Calculated properties

Q: What does ωB97M-V//ωB97X-D3(BJ) give for the gas-phase dissociative ionization e⁻ + Cu(PMe3) → Cu + PMe3⁺ + 2 e⁻ (remark: not checked against measurements)?
A: The thermochemical reaction threshold ΔE(0 K) is 8.57 eV.

Q: What does PBE0-D3(BJ)//ωB97X-D3(BJ) give for the gas-phase dissociative electron attachment e⁻ + GaH2(NHMe) → GaH2⁻ + NHMe (remark: not checked against measurements)?
A: The thermochemical reaction threshold ΔE(0 K) is 2.43 eV.

Task: estimate the B2GP-PLYP-D3(BJ)//ωB97X-D3(BJ) result for electron-impact dissociative attachment of LaOBr gas forming LaO and Br⁻ (remark: not checked against measurements).
Answer: thermochemical reaction threshold ΔE(0 K) 1.13 eV

Task: estimate the B2GP-PLYP-D3(BJ)//ωB97X-D3(BJ) result for the gas-phase dissociative electron attachment e⁻ + AlH(NEtMe) → Al(NEtMe) + H⁻ (remark: not checked against measurements).
Answer: thermochemical reaction threshold ΔE(0 K) 1.22 eV

Q: What does r2SCAN-D4//ωB97X-D3(BJ) give for neutral loss of OH on electron ionization of gaseous GaCl(OH)₂ (products: GaCl(OH)⁺ + OH + 2 e⁻) (remark: not checked against measurements)?
A: The thermochemical reaction threshold ΔE(0 K) is 12.23 eV.

Q: What does CCSD(T)//ωB97X-D3(BJ) give for the dipolar dissociation (DD) channel e⁻ + MoF₂Cl₃ → F⁻ + [MoFCl₃]⁺ + e⁻ (gas phase) (remark: not checked against measurements; some of this molecule's thresholds have a large triples correction)?
A: The thermochemical reaction threshold ΔE(0 K) is 9.14 eV.

Task: estimate the r2SCAN-D4//ωB97X-D3(BJ) result for the gas-phase dissociative ionization e⁻ + GeMeCl2 → GeMeCl + Cl⁺ + 2 e⁻ (remark: not checked against measurements).
Answer: thermochemical reaction threshold ΔE(0 K) 15.86 eV

Task: estimate the r2SCAN-D4//ωB97X-D3(BJ) result for the GeI + F⁺ + 2e⁻ channel in the electron ionization of gas-phase GeFI (remark: not checked against measurements).
Answer: thermochemical reaction threshold ΔE(0 K) 22.80 eV